| formula | symmetry | case | functional | result |
|---|---|---|---|---|
| Br$_2$Cl$_4$K$_2$Mn | I4/mmm | Re incorporated on the Mn sublattice, 1 in 4 | OFR2 | net magnetic moment of the simulation cell (spin only) 12 Bohr magnetons; maximum local spin moment 2.943 Bohr magnetons |
| (010)-oriented Cu$_2$GeHgSTe$_3$ surface | Cm | 4.2 Å film | r2SCAN meta-GGA | ionization energy 5.44 eV |